DFT results

[r2SCAN meta-GGA] iron monosilicide(510) slab (space group C2/m, monoclinic): work function = 4.64 eV
[r2SCAN meta-GGA] Sn2Al3Nb15(01-18) slab (space group R32, rhombohedral): work function = 3.93 eV
[r2SCAN meta-GGA] Mn3MgTe6(10-11) slab (space group P-31c, trigonal): work function = 5.24 eV
[GGA-PBEsol] FeMn3Sc2(11-20) slab (space group P6_3/mmc, hexagonal): work function = 3.66 eV
[r2SCAN meta-GGA] L12 CuNi3(110) slab: work function = 4.54 eV
[r2SCAN+rVV10] TaMnFe2OsGe (space group Cmc21), (110) surface: work function = 4.66 eV
[r2SCAN meta-GGA] Ti3Hf2C4(201) slab (space group C2/m, monoclinic): work function = 3.53 eV
[r2SCAN meta-GGA] CrHfP(101) slab (space group Pnma, orthorhombic): work function = 3.62 eV